Task: estimate the TM result for the (001) surface of Au3Cu2 (space group Immm) (7.5 Å film) (remark: doubtful: it includes the strain energy of another functional's geometry).
Answer: surface energy 1.5 J/m²
Experiment gives Cu0.4Au0.6 (alloy) a mean surface energy of 0.91 J/m² (1123 K).

Task: estimate the PBEsol result for Cu2ZnSnSeTe3(010) surface (space group Cm) (8.5 Å thick).
Answer: surface energy 0.4 J/m²

Q: What does PBEsol give for the (110) surface of Y4NbN5 (space group I4) (10.6 Å film)?
A: The surface energy is 1.9 J/m².

Q: What does r²SCAN give for the (11-20) surface of NiAl (space group P3m1) (6.8 Å film) (remark: doubtful: it includes the strain energy of another functional's geometry)?
A: The surface energy is 1.6 J/m².

Task: estimate the vdW-DF-C09 result for IrIn3(110) surface (space group Pnma) (8.3 Å thick) (remark: doubtful: it includes the strain energy of another functional's geometry).
Answer: surface energy 1.2 J/m²

Task: estimate the PET-OMAD-S (machine-learned potential) result for LaRh4Ge2(100) surface (space group P42/mnm) (11.6 Å thick).
Answer: surface energy 1.8 J/m²

Q: What does r²SCAN+D3(BJ)-ATM give for Ag2SiTe3(010) surface (space group Cc) (13.3 Å thick)?
A: The surface energy is 0.4 J/m².

Q: What does PET-MAD-S 1.6 (machine-learned potential) give for BaCuSn(110) surface (space group C2/m) (8.3 Å thick)?
A: The surface energy is 0.9 J/m².

Task: estimate the r²SCAN result for Nb2CoSi2(100) surface (space group C2/m) (8.4 Å thick).
Answer: surface energy 2.6 J/m²

Task: estimate the BEEF-vdW result for ScZrRuCo(110) surface (space group F-43m) (4.5 Å thick) (remark: doubtful: it includes the strain energy of another functional's geometry).
Answer: surface energy 1.8 J/m²

Task: estimate the r²SCAN result for In3Ga2PSb4(010) surface (space group Imm2) (8.8 Å thick).
Answer: surface energy 0.5 J/m²

Q: What does PET-OMAD-S (machine-learned potential) give for the (100) surface of MgSc2Pt2 (space group P4/mbm) (14.9 Å film)?
A: The surface energy is 1.5 J/m².

Task: estimate the WC result for MnFe3PtNi3(110) surface (space group P4mm) (9.2 Å thick) (remark: doubtful: it includes the strain energy of another functional's geometry).
Answer: surface energy 2.5 J/m²

Q: What does vdW-DF-C09 give for the (101) surface of Mg4AlSn (space group P4/mmm) (11.6 Å film) (remark: doubtful: it includes the strain energy of another functional's geometry)?
A: The surface energy is 0.8 J/m².

Q: What does HSE12s give for the (100) surface of TaRhNiCu (space group I-4m2) (7.6 Å film) (remark: doubtful: it includes the strain energy of another functional's geometry)?
A: The surface energy is 2.6 J/m².

Q: What does PBEsol give for CuIn5(100) surface (space group I4/mcm) (7.0 Å thick)?
A: The surface energy is 0.6 J/m².

Task: estimate the SevenNet-l3i5 (machine-learned potential) result for LaCoC2(110) surface (space group Amm2) (11.8 Å thick).
Answer: surface energy 1.3 J/m²

Q: What does HSE06 give for inverse Heusler Mn2CoGa(110) surface (space group F-43m) (6.0 Å thick) (remark: doubtful: it includes the strain energy of another functional's geometry)?
A: The surface energy is 1.3 J/m².

Q: What does LDA give for Y2Sb(001) surface (space group P4/nmm) (8.4 Å thick) (remark: doubtful: it includes the strain energy of another functional's geometry)?
A: The surface energy is 1.0 J/m².

Task: estimate the PET-MAD-S 1.6 (machine-learned potential) result for Pd3Ag4(010) surface (space group Immm) (5.9 Å thick).
Answer: surface energy 1.3 J/m²

Q: What does mBEEF give for CoPTe(010) surface (space group P21/c) (8.7 Å thick) (remark: doubtful: it includes the strain energy of another functional's geometry)?
A: The surface energy is 1.0 J/m².

Task: estimate the r²SCAN+rVV10 result for MgCd2S3(010) surface (space group Immm) (10.7 Å thick) (remark: doubtful: it includes the strain energy of another functional's geometry).
Answer: surface energy 0.6 J/m²

Q: What does HSE06 give for SrAgCu(11-20) surface (space group P-6m2) (6.7 Å thick) (remark: doubtful: it includes the strain energy of another functional's geometry)?
A: The surface energy is 0.7 J/m².

Q: What does r²SCAN give for TiNb2N3(11-20) surface (space group P-6m2) (4.4 Å thick)?
A: The surface energy is 3.0 J/m².